Compound & Symmetry & Functional & Mean bond length at the Te site for 4-fold coordination [angstrom] \\
\hline
CuAlSeTe & No. 9 & DFT-r2SCAN & 2.596 \\